Q: What does r2SCAN give for CuAgAl$_2$S$_3$Te in No. 1?
A: The shear modulus (VRH average) is 26.07 GPa, the Young's modulus E in the Hill approximation is 69.37 GPa, the alloy formation enthalpy from the C2 parent compounds Cu$_2$Al$_2$S$_3$Te and Ag$_2$Al$_2$S$_3$Te is 11.99 meV/atom, the Poisson's ratio (Voigt–Reuss–Hill average) is 0.330, the longitudinal sound velocity v$_l$ (polycrystalline) is 4.899 km/s and the polycrystalline transverse sound velocity is 2.466 km/s.